Formula, Space group, Case, Functional, Remark, Result
intermetallic Pd5AuBi4, "Immm, no. 71", at 2 GPa, r2SCAN, -, density of states within about 0.2 eV of the Fermi level 0.432 states/eV per atom
hafnium nickel germanide (HfNiGe), "P4/nmm, no. 129", -, optB88-vdW, -, density of states within about 0.2 eV of the Fermi level 0.431 states/eV per atom
intermetallic TiCrIrZn, "F-43m, no. 216", -, WC, -, density of states within about 0.2 eV of the Fermi level 0.263 states/eV per atom; mean Fermi velocity 2.242 10⁵ m/s; spin polarisation near the Fermi level -69.18 %; largest spin moment on one atom 2.627 μB; magnetocrystalline anisotropy (positive for an easy axis) 0.000 meV/atom; magnetocrystalline anisotropy per volume (positive for an easy axis) 0.000 MJ/m³
TiZr8, P6/mmm, -, v2-sregTM, -, density of states within about 0.2 eV of the Fermi level 0.972 states/eV per atom
intermetallic Ru2NiCu2Al5, "Cm, no. 8", -, HSE06, -, density of states within about 0.2 eV of the Fermi level 0.308 states/eV per atom
intermetallic Ca2Au5Al2, "P4/mmm, no. 123", -, LDA, doubtful, density of states within about 0.2 eV of the Fermi level 0.369 states/eV per atom
Ti2GaC MAX phase, "P63/mmc, no. 194", +1.2% axial strain in the [0001] direction, MS2, -, density of states within about 0.2 eV of the Fermi level 0.328 states/eV per atom
intermetallic CuAl8, "I4/mmm, no. 139", "ε_biax = +2% in the (001) plane, all other strains zero", HSEsol, -, "density of states within about 0.2 eV of the Fermi level 0.297 states/eV per atom; mean in-plane stress, positive in tension 4.275 GPa"
intermetallic Mg2HfAl, "P4/mmm, no. 123", -, LDA (VWN), -, density of states within about 0.2 eV of the Fermi level 0.439 states/eV per atom; mean Fermi velocity 5.264 10⁵ m/s
intermetallic CuAuNiSn2, "P3m1, no. 156", same cell size and shape as CuAuAgSn2, HSE06, -, density of states within about 0.2 eV of the Fermi level 0.315 states/eV per atom
TaWMo4CuIr, Pmm2, -, r2SCAN, -, density of states within about 0.2 eV of the Fermi level 1.085 states/eV per atom
Ga3S4, C2/m, -, LDA, -, density of states within about 0.2 eV of the Fermi level 0.193 states/eV per atom
intermetallic Ir4AgCu, "Amm2, no. 38", "uniaxial ε_[010] = +2.4%, ε⊥ = 0", PBEsol, -, "density of states within about 0.2 eV of the Fermi level 1.338 states/eV per atom; energy relative to the unstrained cell 9.799 meV/atom; uniaxial stress, positive in tension 8.312 GPa"
intermetallic Co3CuIn4, "P3m1, no. 156", -, HISS, -, density of states within about 0.2 eV of the Fermi level 0.356 states/eV per atom; spin polarisation near the Fermi level -17.02 %; largest spin moment on one atom 2.389 μB
intermetallic IrCuAl, "Imma, no. 74", -, PBEsol, -, density of states within about 0.2 eV of the Fermi level 0.539 states/eV per atom
Ag, Im-3m, -, optB88-vdW, -, density of states within about 0.2 eV of the Fermi level 0.281 states/eV per atom; mean Fermi velocity 13.91 10⁵ m/s
B19 VPt, -, -, TM, doubtful: the cell isn't fully relaxed, density of states within about 0.2 eV of the Fermi level 0.994 states/eV per atom; mean Fermi velocity 3.155 10⁵ m/s
fcc Ir, -, "ε_biax = +3% in the (110) plane, all other strains zero", r2SCAN, -, "density of states within about 0.2 eV of the Fermi level 0.999 states/eV per atom; mean Fermi velocity 7.306 10⁵ m/s; energy relative to the unstrained cell 66.69 meV/atom; mean in-plane stress, positive in tension 23.04 GPa"
titanium oxide (Ti4O5), "I4/m, no. 87", "uniaxial ε_[001] = +3%, ε⊥ = 0", GFN1-xTB (tight binding), -, "density of states within about 0.2 eV of the Fermi level 2.360 states/eV per atom; energy relative to the unstrained cell 5.474 meV/atom; uniaxial stress, positive in tension 4.697 GPa"
intermetallic Zr4PtCu, "I422, no. 97", -, LAK, -, density of states within about 0.2 eV of the Fermi level 0.951 states/eV per atom
ScTiZr6, P-6m2, -, BEEF-vdW, -, density of states within about 0.2 eV of the Fermi level 0.835 states/eV per atom
tungsten molybdenum nitride (WMo5N3), "P3m1, no. 156", +3% (0001) biaxial strain, HSE06, -, "density of states within about 0.2 eV of the Fermi level 0.460 states/eV per atom; energy relative to the unstrained cell 39.33 meV/atom; mean in-plane stress, positive in tension 15.53 GPa"
intermetallic Zr6NiBi2, "P-62m, no. 189", -, PBEsol, -, density of states within about 0.2 eV of the Fermi level 0.773 states/eV per atom
intermetallic TaIr2, "Fd-3m, no. 227", -, mBEEF, -, density of states within about 0.2 eV of the Fermi level 1.119 states/eV per atom
intermetallic YbCoIn2, "Cmcm, no. 63", -, HSE06, doubtful, density of states within about 0.2 eV of the Fermi level 0.548 states/eV per atom
intermetallic Ta2CoAl4, "Cm, no. 8", -, PBEsol, -, density of states within about 0.2 eV of the Fermi level 0.533 states/eV per atom; spin polarisation near the Fermi level -4.34 %; largest spin moment on one atom 0.322 μB
intermetallic Mn3Fe2Pt, "P3m1, no. 156", -, HISS, not the ground state, density of states within about 0.2 eV of the Fermi level 0.380 states/eV per atom; spin polarisation near the Fermi level -37.34 %; largest spin moment on one atom 4.275 μB
ordered CdS0.6Se0.2Te0.2, "R3m, no. 160", at 8 GPa, r2SCAN, -, density of states within about 0.2 eV of the Fermi level 0.101 states/eV per atom
intermetallic Nb7Ru, "Im-3m, no. 229", "uniaxial ε_[001] = +4.5%, ε⊥ = 0", PBEsol, -, "density of states within about 0.2 eV of the Fermi level 1.080 states/eV per atom; energy relative to the unstrained cell 30.71 meV/atom; uniaxial stress, positive in tension 12.39 GPa"
ordered Sn0.5Si3.5C, "Cm, no. 8", -, LDA, -, density of states within about 0.2 eV of the Fermi level 0.048 states/eV per atom
intermetallic LuZnSn2, "P4/nmm, no. 129", -, r2SCAN+D3(BJ), -, density of states within about 0.2 eV of the Fermi level 0.374 states/eV per atom
intermetallic Nb4Al3, "P6/mmm, no. 191", -, LDA, -, density of states within about 0.2 eV of the Fermi level 0.949 states/eV per atom